compound & symmetry & case & method & remark & result \\
\hline
K2PO3F & Pnma & +2.4% uniaxial strain along [100] & r2SCAN & - & strain energy 1.057 meV atom⁻¹; σ$_{uniaxial}$ (tensile > 0) 1.078 GPa \\
cubic SrTiO3 & Pm-3m & -1% uniaxial strain along [001] & LDA & - & strain energy 1.284 meV atom⁻¹; σ$_{uniaxial}$ (tensile > 0) -3.482 GPa \\
ordered WS$_{1.75}$Te$_{0.25}$ & Cm & -0.8% uniaxial strain along [100] & PET-MAD-S 1.6+D3(BJ) (machine-learned potential) & - & strain energy 0.822 meV atom⁻¹; σ$_{uniaxial}$ (tensile > 0) -1.734 GPa \\
Br$_2$Cl$_3$F$_3$ & Cm & -3.6% uniaxial strain along [010] & PBE+D3(BJ) & - & strain energy 2.100 meV atom⁻¹; σ$_{uniaxial}$ (tensile > 0) -0.584 GPa \\
NaNbO$_3$ & R3m & +2.25% shear strain between [1-100] and [11-20] & PET-OMat-S (machine-learned potential) & - & strain energy 1.083 meV atom⁻¹; tangential stress 1.179 GPa \\
cubic BaTiO$_3$ & - & -0.75% biaxial strain in the (110) plane & PET-OMat-S (machine-learned potential) & - & strain energy 1.606 meV atom⁻¹; avg. in-plane stress (+ = tension) -2.659 GPa \\
B$_3$PAs$_2$ & Imm2 & +1.6% biaxial strain in the (100) plane & GFN1-xTB (tight binding) & - & strain energy 7.617 meV atom⁻¹; avg. in-plane stress (+ = tension) 5.836 GPa \\
argutite (GeO$_2$) & - & -0.5% biaxial strain in the (001) plane & PBEsol & - & strain energy 0.625 meV atom⁻¹; avg. in-plane stress (+ = tension) -1.758 GPa \\
ordered Ga$_{0.5}$Al$_{0.5}$ & R-3m & -3% biaxial strain in the (10-10) plane & PBE & doubtful & strain energy 4.300 meV atom⁻¹ \\
TiMoAl6 & P4/mmm & +2% uniaxial strain along [001] & LDA & doubtful: it includes the strain energy of another functional's geometry & strain energy 11.12 meV atom⁻¹ \\
27R-SiC & - & +2.4% biaxial strain in the (0001) plane, other dimensions held & EDIP (force field) & - & strain energy 20.82 meV atom⁻¹; avg. in-plane stress (+ = tension) 13.02 GPa \\
Cd4TeS3 & P-43m & +2.4% uniaxial strain along [111] & Stillinger-Weber (force field) & - & strain energy 4.465 meV atom⁻¹; σ$_{uniaxial}$ (tensile > 0) 2.215 GPa \\
beta-Ga$_2$O$_3$ & C2/m & +4.5% biaxial strain in the (001) plane, other dimensions held & PBE+D3(BJ) & - & strain energy 47.57 meV atom⁻¹; avg. in-plane stress (+ = tension) 14.25 GPa \\
InI & - & isolated sheet, +1% uniaxial strain in its plane, at right angles to a shortest lattice vector, other dimensions held & PBE & - & strain energy 0.054 meV atom⁻¹; uniaxial membrane stress (negative in compression) 0.138 N/m \\
alpha-AlH$_3$ & - & -2.25% biaxial strain in the (10-10) plane, other dimensions held & r2SCAN & - & strain energy 3.689 meV atom⁻¹; avg. in-plane stress (+ = tension) -3.181 GPa \\
Cs$_2$O & R-3m & -2% biaxial strain in the (0001) plane & PBE & - & strain energy 2.793 meV atom⁻¹; avg. in-plane stress (+ = tension) -0.536 GPa \\
Rh$_2$O$_3$ & R-3c & +1.5% biaxial strain in the (10-10) plane & MACE-MPA-0+D3(BJ) (machine-learned potential) & - & strain energy 4.372 meV atom⁻¹; avg. in-plane stress (+ = tension) 4.276 GPa \\
ordered Ge$_{0.125}$Si$_{0.875}$ & Pm & +1.2% uniaxial strain along [001] & GFN1-xTB (tight binding) & - & strain energy 1.216 meV atom⁻¹; σ$_{uniaxial}$ (tensile > 0) 1.458 GPa \\
GaBNP & P-6m2 & +0.8% uniaxial strain along [11-20] & PBE+D3(BJ) & - & strain energy 1.049 meV atom⁻¹; σ$_{uniaxial}$ (tensile > 0) 2.878 GPa \\
Ti$_2$V$_2$Mn$_2$FeCo & P4mm & +2% uniaxial strain along [001] & SevenNet-0 (machine-learned potential) & - & strain energy 2.454 meV atom⁻¹; σ$_{uniaxial}$ (tensile > 0) 3.086 GPa \\
Pt10Tl2AsP & Pmmm & -1.6% uniaxial strain along [100] & PET-OMAD-S (machine-learned potential) & - & strain energy 1.424 meV atom⁻¹; σ$_{uniaxial}$ (tensile > 0) -1.742 GPa \\
Li2TaNbO6 & R-3 & +2.4% biaxial strain in the (0001) plane & PET-OMAD-S (machine-learned potential) & - & strain energy 7.986 meV atom⁻¹; avg. in-plane stress (+ = tension) 5.067 GPa \\
ordered In$_{1.5}$Ga$_{0.5}$O$_3$ & R3 & -1.6% biaxial strain in the (10-10) plane & CHGNet 0.3.0 (machine-learned potential) & - & strain energy 3.517 meV atom⁻¹; avg. in-plane stress (+ = tension) -2.877 GPa \\
LiFe$_2$ZnAs$_2$ & P4mm & +1% uniaxial strain along [001] & MACE-MPA-0 (machine-learned potential) & - & strain energy 0.512 meV atom⁻¹; σ$_{uniaxial}$ (tensile > 0) 1.114 GPa \\
TiSi & Cmmm & +3% biaxial strain in the (010) plane & PBEsol & doubtful & strain energy 11.49 meV atom⁻¹ \\
Ag$_2$PbSnS$_4$ & C2/m & +1.6% uniaxial strain along [100] & PET-MAD-S 1.6 (machine-learned potential) & - & strain energy 0.793 meV atom⁻¹; σ$_{uniaxial}$ (tensile > 0) 0.748 GPa \\
Na$_4$MoWO$_8$ & F-43m & +2.4% uniaxial strain along [110] & r2SCAN & - & strain energy 1.899 meV atom⁻¹; σ$_{uniaxial}$ (tensile > 0) 1.951 GPa \\
SrLiSn & P63/mmc & +0.5% biaxial strain in the (0001) plane & PBEsol & - & strain energy 0.248 meV atom⁻¹; avg. in-plane stress (+ = tension) 0.421 GPa \\
HfCoSi & F-43m & -0.75% biaxial strain in the (110) plane & PET-OMat-S (machine-learned potential) & - & strain energy 1.315 meV atom⁻¹; avg. in-plane stress (+ = tension) -1.720 GPa \\
Pt$_4$GeV & P-6m2 & +2.4% biaxial strain in the (0001) plane & MACE-MPA-0 (machine-learned potential) & - & strain energy 17.57 meV atom⁻¹; avg. in-plane stress (+ = tension) 7.428 GPa \\
Zn4Se3Te & Cm & +3% uniaxial strain along [010] & LDA & - & strain energy 5.049 meV atom⁻¹; σ$_{uniaxial}$ (tensile > 0) 2.306 GPa \\
K$_2$MoCl$_3$Br$_3$ & R3m & -1.5% uniaxial strain along [0001] & PET-OMat-S (machine-learned potential) & - & strain energy 0.401 meV atom⁻¹; σ$_{uniaxial}$ (tensile > 0) -0.272 GPa \\